DFT results

[r²SCAN] La3Au4Ge4 (Immm, orthorhombic): electrons per atom (filled shells, La 5d) = 2.1, band centre from the Fermi level (filled shells, La 5d) = -2.46 eV, electrons per atom (filled shells, La 4f) = 0.2, band centre from the Fermi level (filled shells, La 4f) = -1.94 eV, electrons per atom (filled shells, Au 5d) = 9.5, band centre from the Fermi level (filled shells, Au 5d) = -5.12 eV
[r2SCAN+rVV10] CsLuFeSe3 (P2_1/m, monoclinic): largest spin moment within a sphere = 3.35 μB
[r²SCAN] ZrV4Mn5 (P4/mmm, tetragonal): interband ε2 (3 eV) = 22, interband ε2 (5 eV) = 9.6
[r2SCAN+rVV10] CsRaNbS4 (P2_1/m, monoclinic): nearest neighbours (Nb–S) = 2.26 Å, nearest neighbours (Ra–S) = 3.25 Å, nearest neighbours (Cs–S) = 3.56 Å
[r²SCAN] Hf2TiAg (P4/mmm, tetragonal): interband ε2 (0.5 eV) = 62, interband ε2 (0.75 eV) = 38, interband ε2 (1 eV) = 28, interband ε2 (1.25 eV) = 35, interband ε2 (1.5 eV) = 44, interband ε2 (2 eV) = 26
[r2SCAN+rVV10] K3U3VSe8 (R-3m, rhombohedral): spin polarisation of current = 100 %
[r²SCAN] CaPd4Si3 (P4/mmm, tetragonal): formation energy = -0.74 eV per atom
[r2SCAN+rVV10] CsLaTeCl2 (Cmcm, orthorhombic): energy above hull = 80 meV/atom, cohesive energy = 4.30 eV/atom, density = 4.03 g/cm³, formation energy with spin-orbit coupling = -2.274 eV/atom
[r2SCAN+rVV10] C15H24N2O4 (P1, triclinic): energy above hull = 94 meV/atom, cohesive energy = 4.61 eV/atom, density = 1.37 g/cm³
[r²SCAN] EuNi5P3 (Cmcm): elastic constant (C44) = 58.0 GPa, elastic constant (C55) = 88.3 GPa, elastic constant (C66) = 74.2 GPa
[r2SCAN+rVV10] Sr3SnN (Cmmm, orthorhombic): nearest neighbours (Sr–N) = 2.55 Å, nearest neighbours (Sn–Sn) = 3.22 Å
[r²SCAN] Sc2CoNi (Fm-3m, cubic): states at the Fermi level = 0.35 per eV per atom
[r2SCAN+U+rVV10] Rb2KTiCl6 (Immm, orthorhombic): formation energy = -2.13 eV per atom
[r²SCAN] Rb2H2Cl3F (Fmm2, orthorhombic): energy above hull = 15 meV/atom, cohesive energy = 3.06 eV/atom, density = 2.53 g/cm³
[r2SCAN+rVV10] C20H22N2O (P1, triclinic): mean electron effective mass = 7.30 electron masses
[r²SCAN] Li3PrBi2 (P-3m1, trigonal): formation energy = -0.85 eV per atom
[r²SCAN] MgPd6As2 (C2/m, monoclinic): mean Bader charge (Mg) = 1.62 e, mean Bader charge (Pd) = -0.29 e, mean Bader charge (As) = 0.05 e
[r²SCAN] Sc3RuRh2Si3 (Amm2, orthorhombic): electrons per atom (filled shells, Si 3p) = 3.0, band centre from the Fermi level (filled shells, Si 3p) = -3.20 eV
[HSE06] C4H4AgF4N2NbO (Cmce): calculated least direct gap = 2.77 eV, calculated band gap with spin-orbit coupling = 2.75 eV
[r2SCAN+U] Ba2AlMoO6 (C2/m, monoclinic): net magnetic moment = 0.00 μB per atom
[r²SCAN] UAuSn (P63/mmc): states at Fermi level with spin-orbit coupling = 0.44 per eV per atom
[r²SCAN] Mg7(PO4)2(OH)8 (P2_1/c, monoclinic): electrons per atom (filled shells, H 1s) = 0.3, band centre from the valence band top (filled shells, H 1s) = -5.15 eV, electrons per atom (filled shells, P 3p) = 1.0, band centre from the valence band top (filled shells, P 3p) = -4.77 eV, electrons per atom (filled shells, O 2p) = 5.2, band centre from the valence band top (filled shells, O 2p) = -2.44 eV
[r2SCAN+rVV10] K2VSeS2 (P-1, triclinic): field gradient Vzz (V) = 6.05 ×10²¹ V/m², field gradient's asymmetry (V) = 0.48, quadrupole coupling size (V) = 7.61 MHz, highest NQR line (V) = 1.59 MHz, field gradient Vzz (Se) = -3.40 ×10²¹ V/m², field gradient's asymmetry (Se) = 0.61
[r²SCAN] Cs3Sb2(NO3)3F6 (C2/c, monoclinic): energy above hull = 87 meV/atom, cohesive energy = 3.86 eV/atom, density = 3.76 g/cm³, formation energy with spin-orbit coupling = -1.576 eV/atom